{"formula": "ScZrNi₂Sn₂", "sg": "R3m, rhombohedral", "xc": "r²SCAN", "rigidity modulus [GPa]": 59, "Young's modulus [GPa]": 151}
{"formula": "Mg3(BO3)2", "sg": "Pnnm", "xc": "r²SCAN", "energy gain upon hole self-trapping [eV]": 0.852, "self-trapped hole level depth [eV]": 2.32}
{"formula": "TmBiO₃", "sg": "Ibca, orthorhombic", "xc": "HSE06", "remark": "4f levels left out", "computed E_g [eV]": 3.3}
{"formula": "LaMn₂B₆", "sg": "Immm, orthorhombic", "xc": "r²SCAN", "bulk elastic modulus [GPa]": 192}
{"formula": "Pu₂O₂Te", "sg": "I4/mmm, tetragonal", "xc": "r²SCAN", "E_form [eV atom⁻¹]": -2.9}
{"formula": "Al₃₂F", "sg": "P-43m, cubic", "case": "spin-unpolarized", "xc": "r²SCAN", "computed E_g [eV]": 0.0}
{"formula": "PtPb2", "sg": "I4/mcm", "case": "(100) surface", "xc": "r²SCAN", "electron work function [eV]": 3.7}
{"formula": "HfZr₂N₄", "sg": "Cmcm, orthorhombic", "xc": "r²SCAN", "crystal density [g/cm³]": 8.14, "decomposition energy ΔE_d (compound minus competing phases) [meV per atom]": 59, "cohesive energy per atom [eV atom⁻¹]": 7.04}
{"formula": "Sr₂AgHg", "sg": "Amm2, orthorhombic", "xc": "r²SCAN+rVV10", "crystal density [g/cm³]": 6.30, "decomposition energy ΔE_d (compound minus competing phases) [meV per atom]": 18, "cohesive energy per atom [eV atom⁻¹]": 2.36, "electronic density of states at the Fermi level N(E_F) [per eV per atom]": 0.64}
{"formula": "Bi₃CuNb₁₂O₃₆", "sg": "P1, triclinic", "xc": "r²SCAN", "bulk elastic modulus [GPa]": 83}
{"formula": "Ir3B2", "sg": "Fdd2", "xc": "PBEsol", "rigidity modulus [GPa]": 83, "Young's modulus [GPa]": 228}
{"formula": "BaNd2CuO5", "sg": "P4/mbm", "xc": "HSE06", "remark": "4f levels left out", "computed E_g [eV]": 3.6}
{"formula": "anti-Ruddlesden-Popper Ca₄Sb₂O", "sg": "I4/mmm, tetragonal", "xc": "an optimally tuned hybrid (PBE-based)", "SR exact-exchange weight from optimal tuning [%]": 33.8, "quadratic spread of the Wannier function used to tune the functional [Å²]": 3.68}
{"formula": "Cs₂In₂Sb₃", "sg": "P2₁/c, monoclinic", "case": "P interstitial (Pᵢ)", "xc": "r²SCAN+rVV10, against HSE06's band edges", "E_C − E_D [eV]": 1.08, "acceptor ionization energy [eV]": 0.67, "depth of the defect's deepest level from the nearer band edge [eV]": 0.67}
{"formula": "GeSiO₄", "sg": "I-4, tetragonal", "xc": "DD-r²SCANH with spin-orbit coupling", "smallest vertical gap relative to the band gap E_g, both from DD-r2SCANH [eV]": 0.11}
{"formula": "Rh₂WO₆", "sg": "P4₂/mnm, tetragonal", "case": "N interstitial (Nᵢ)", "xc": "r²SCAN", "binding energy for single-N insertion [eV]": -3.66, "excess volume of the cell with one added N atom over the pristine cell [Å³]": 9.7, "M_tot(host cell + one N atom) − M_tot(host cell) [Bohr magnetons]": 1}
{"formula": "Ga₂GeI₈", "sg": "C2/m, monoclinic", "xc": "DD-r²SCANH with spin-orbit coupling", "computed E_g [eV]": 3.3}
{"formula": "barium cobalt orthosilicate", "sg": "P6₃, hexagonal", "xc": "r²SCAN+U", "rigidity modulus [GPa]": 34, "Young's modulus [GPa]": 88}
{"formula": "antifluorite magnesium stannide", "sg": "Fm-3m, cubic", "xc": "r²SCAN", "crystal density [g/cm³]": 3.60, "decomposition energy ΔE_d (compound minus competing phases) [meV per atom]": -65, "cohesive energy per atom [eV atom⁻¹]": 2.49, "measured": "density 3.59 g/cm³ (300 K, X-ray)"}
{"formula": "Y2PdGe", "sg": "P21/m", "xc": "r²SCAN+rVV10", "rigidity modulus [GPa]": 46, "Young's modulus [GPa]": 117}
{"formula": "Zr₃N", "sg": "R-3c, rhombohedral", "case": "(11-26) surface", "xc": "r²SCAN", "surface energy per unit area [J m⁻²]": 2.0}
{"formula": "ZrNbNi6", "sg": "P-6m2", "xc": "r²SCAN", "V/N [Å3/atom]": 12}
{"formula": "La16MgCu15Sb32", "sg": "I-42m", "xc": "r²SCAN+rVV10", "net spin moment [Bohr magnetons per atom]": 0.0}
{"formula": "diindium pentatelluride(II)", "sg": "C2/c, monoclinic", "case": "P interstitial (Pᵢ)", "xc": "r²SCAN+rVV10, against HSE06's band edges", "E_C − E_D [eV]": 0.71, "acceptor ionization energy [eV]": 0.65, "depth of the defect's deepest level from the nearer band edge [eV]": 0.65}